Computed values

According to rev-vdW-DF2//r2SCAN+rVV10, the reaction [C2H3O2]* + Ru(tmm)(CO)3 → [C2H3O2]Ru(tmm)(CO)2* + CO (Ru(tmm)(CO)3 = tricarbonyl(trimethylenemethane)ruthenium) at a full inhibitor layer of acetic acid (bound by AcOH → C2H3O2* + ½ H2; 7.6 per nm²), less one molecule per cell, on pristine Ru(0001) (1.57 nm² periodic slab model) (remark: not checked against measurements; an unconfirmed saddle) has a ΔETS (vs. separated reactants) of 2.05 eV and an energy barrier with respect to the adsorbed state of 2.36 eV.
According to r2SCAN+rVV10, the reaction HfCl4 → HfCl3* + Cl* at a full inhibitor layer of (dimethylamino)dimethyl(octyl)silane (bound by SiMe2(nOct)(NMe2) → SiC11H26N* + CH3*; 1.3 per nm²) on bare W(110) (1.48 nm² cell) (remark: not checked against measurements; from a constrained structure, not a true saddle; the top may be a constrained point on the way into the layer) has a ΔETS (vs. separated reactants) of 0.01 eV and a transition-state energy difference between the inhibited and uninhibited surfaces (inhibited − uninhibited, each at its best site) of 3.03 eV.